compound & symmetry & system & method & remark & result \\
\hline
Si(111) terminated with 1 ML H (one per top Si atom) and loaded with 5.2 HF/nm² & - & in-plane supercell area: 1.15 nm2 & RPBE//r2SCAN+rVV10 & a rebuilt layer, which a real surface needn't reach; r2SCAN+rVV10 missed its lab check on level shifts & shift of the vacuum level from the unmodified surface, relative to the potential deep in the slab 0.78 eV \\
amorphous InGaZnO4 & - & Zn atom (bonded to 4 O; 3.13 Å from the defect) at an O vacancy (charge 0; the missing O was bonded to 3 In and 1 Zn; nearest metals In at 1.5 Å, In at 2.0 Å, In at 2.4 Å, Zn at 2.5 Å and Zn at 3.1 Å) & LAK on r2SCAN geometries & such values missed their lab check; a learned potential made the glass & zinc-67 quadrupolar coupling C_Q -16.7 MHz \\
monoclinic hafnia & P2$_1$/c, monoclinic & $\mathrm{H_{i}}$-$\mathrm{V_{O}}$ associate, charge +1, on the O site with 3 Hf at 2.04 to 2.14 Å, atom: O with 4 Hf at 2.13 to 2.30 Å, 2.4 Å from the defect & r²SCAN & the H fills the vacancy & ground-state q$_{Bader}$(O) -1.36 e; change in O Bader charge relative to the perfect crystal -0.01 e \\
α-cristobalite SiO$_2$ (101) with silanol number α$_{OH}$ = 4.9 nm⁻² (single silanols) & - & Zr atom (in C7H11NZr; bonded to N and 5 C, and to 2 O of the surface) of the adsorbed product of the step O-Zr(C5H5)(NMe2)2* + H → O-Zr(C5H5)(NMe2)* + HNMe2 (earlier: ZrCp(NMe2)3 binds at O-H and loses NMe2 as HNMe2), coverage = 0.61/nm2 & r2SCAN+rVV10 & the product may have lower forms & zirconium–nitrogen bond length 2.17 Å; minimum bond distance r$_{min}$(Zr–C) 2.40 Å; Zr-C bond length (max) 2.56 Å; smallest r(Zr–O) to a substrate atom 2.01 Å; length of the longest bond from zirconium to surface oxygen 2.41 Å; perpendicular height above the outermost heavy atom of the adsorbate-free substrate 1.2 Å \\
clean Ru(0001) & - & reaction RuO4 → RuO3* + O* at a full inhibitor layer of hexanethiol (bound by HexSH → C6H13S* + ½ H2; 5.7 per nm²), 1.57 nm² periodic slab model & r2SCAN+rVV10 & not checked against measurements; other bonds change too; the inhibitors move aside, over an unknown barrier & energy change of reaction from isolated reactants to adsorbed products -3.62 eV \\
β-Si3N4(0001) with 6.0 NH2 and 6.0 NH per nm² & - & band of the twist of NH2 bonded to two Si (mixed with the Mo-N stretch of N bonded to Mo and Si; one mode per cell) at the reacting site after the step N-H* + MoCl5 → N-MoCl4* + HCl, 1.5 nm² cell & rev-vdW-DF2 & not checked against measurements; the product may have lower forms & absolute IR intensity A per cell (E-field perpendicular to the surface) 33 km/mol \\
loss of H from cyclo[CH$_2$CHCHCHCHCH](a) to yield C$_6$H$_6$(a) + H(a) on Mo(321) & - & - & rev-vdW-DF2 & - & C–H distance in the transition state, breaking bond 1.45 Å; magnitude of the imaginary frequency at the transition state in the rigid-slab approximation 918 cm-1; net Bader charge of the adsorbate at the transition state -1.06 e; ZPE correction to E$_a$,fwd -0.13 eV \\